Mn2CoPd9 [I4/mmm, no. 139], I4/mmm configuration, 67% heteroatomic pairs / EV93 / net magnetization 1.0 μB per atom
Cr2In2C [P63/mmc], on the lattice of Mo2In2C / r²SCAN / net magnetization 0.6 μB per atom
Fe2Pt7 [P-31m, no. 162] / r²SCAN / net magnetization 1.0 μB per atom
SmAu2Ge2 [I4/mmm, no. 139] / TM / net magnetization 1.1 μB per atom
BaLaNiRuO6 [I-4, no. 82] / r²SCAN / net magnetization 0.5 μB per atom
CoMn [P3m1], -2.4% biaxial strain in the (10-10) plane / LDA / net magnetization 0.2 μB per atom
VMnCoNi [Pmmm] / LDA / net magnetization 0.3 μB per atom
FeCuSb2O6 [R3, no. 146] / r²SCAN / net magnetization 0.5 μB per atom
CuZrF6 (copper(II) hexafluorozirconate) [R-3, no. 148] / r2SCAN+D3(BJ) / net magnetization 0.1 μB per atom
Pb2Cr3As2O2 [I-4m2] / TM (remark: doubtful) / net magnetization 0.4 μB per atom
NiO (nickelous oxide) [R-3m, no. 166], +1.5% strain along the [1-100] axis, no transverse cell relaxation / TM / net magnetization 0.0 μB per atom
Ba2PVN4 [P4mm] / r²SCAN / net magnetization 0.1 μB per atom
PtPd5Ni6 [Pmm2, no. 25] / vdW-DF2 / net magnetization 0.5 μB per atom
MnFe6 [C2/m, no. 12] / PBEsol (remark: not the ground state; doubtful) / net magnetization 0.1 μB per atom
SrFe2Se6 [P-31m] / LDA (remark: doubtful: the cell's symmetry or starting geometry may have kept it from a lower structure) / net magnetization 0.1 μB per atom
CrTi2HfN4 [R3m, no. 160] / OFR2 / net magnetization 0.3 μB per atom
U2PN2 [I4/mmm, no. 139] / BEEF-vdW / net magnetization 0.6 μB per atom
Sr2CuMnO3Se [P4/nmm, no. 129] / r²SCAN / net magnetization 0.5 μB per atom
CaLaFe4Ge4 [P4/mmm, no. 123] / vdW-DF2 / net magnetization 0.9 μB per atom
CrCu3 [Pmmn, no. 59], at the lattice parameters of CrRh3 / r²SCAN / net magnetization 1.0 μB per atom
Ta6Co5Cu [Immm, no. 71] / PBEsol / net magnetization 0.7 μB per atom
MgAg2MnO4 [P2/m, no. 10] / HSE12s / net magnetization 0.4 μB per atom
Fe6CoPt2Ni [P4mm], at 7.5 GPa / TM / net magnetization 2.0 μB per atom
U2NiHgSn2 [P-6m2, no. 187] / HSE06 / net magnetization 1.1 μB per atom